Simulation summary

[r2SCAN] W-for-Ti substitution at the (113) twin interface in TiSi2 with the C54 structure, Ti replaced by the solute 2.0 Å from the plane of the boundary, one solute every 0.72 nm², axes a, b, c in order of increasing length (remark: not checked against measurements): segregation energy from substitutional solution in the TiSi2 bulk (negative when the solute is bound) = 0.40 eV